formula & symmetry & method & remark & result \\
\hline
VOBr$_{2}$ (vanadium oxydibromide) & Ama2, orthorhombic & r2SCAN+U & the magnetic order is undecided & maximum atomic magnetic moment μ$_{max}$ 0.77 Bohr magnetons; magnetization 0.13 T; energy of the lowest non-ferromagnetic order relative to the ferromagnetic state 0.0 meV per magnetic atom \\
Cu$_{2}$LiF$_{4}$ & C2/m, monoclinic & r²SCAN & the magnetic order is undecided & maximum atomic magnetic moment μ$_{max}$ 0.42 Bohr magnetons; magnetization 0.15 T; abs(P(E$_{F}$)) 100 %; energy of the lowest non-ferromagnetic order relative to the ferromagnetic state 2 meV per magnetic atom \\
CrPSe3 & C2/m & r²SCAN & - & maximum atomic magnetic moment μ$_{max}$ 3.53 Bohr magnetons; magnetization 0.00 T; abs(P(E$_{F}$)) 0.0 %; energy of the lowest non-ferromagnetic order relative to the ferromagnetic state -20 meV per magnetic atom \\
TaFe$_{2}$Si & Fm-3m, cubic & r²SCAN & - & maximum atomic magnetic moment μ$_{max}$ 1.34 Bohr magnetons; magnetization 0.00 T; abs(P(E$_{F}$)) 0.0 %; energy of the lowest non-ferromagnetic order relative to the ferromagnetic state -93 meV per magnetic atom \\
V$_{3}$Ba$_{2}$Cs$_{2}$F$_{12}$ & R-3m, rhombohedral & r2SCAN+U & the magnetic order is undecided & maximum atomic magnetic moment μ$_{max}$ 2.21 Bohr magnetons; magnetization 0.11 T; energy of the lowest non-ferromagnetic order relative to the ferromagnetic state -97 meV per magnetic atom \\
Fe$_{3}$MnLi$_{4}$O$_{8}$ & P-1, triclinic & r2SCAN+U & - & maximum atomic magnetic moment μ$_{max}$ 3.96 Bohr magnetons; magnetization 0.00 T; energy of the lowest non-ferromagnetic order relative to the ferromagnetic state -40 meV per magnetic atom \\
Mn$_{2}$Li$_{11}$Cl$_{15}$ & Immm, orthorhombic & r2SCAN+U+rVV10 & - & maximum atomic magnetic moment μ$_{max}$ 4.38 Bohr magnetons; magnetization 0.00 T; energy of the lowest non-ferromagnetic order relative to the ferromagnetic state -18.9 meV per magnetic atom \\
TlRuS$_{2}$O$_{8}$ & C2/m, monoclinic & HSE06 & - & maximum atomic magnetic moment μ$_{max}$ 0.64 Bohr magnetons; magnetization 0.00 T; energy of the lowest non-ferromagnetic order relative to the ferromagnetic state -11 meV per magnetic atom \\